Calculated properties

optPBE-vdW run on monoclinic Y2ZrO5 (space group C2/c, No. 15), neutral vacant Y site, cell size N_atoms = 32 finished: total magnetization of the cell = 3.001 μ_B, maximum atom-resolved spin moment = 0.708 μ_B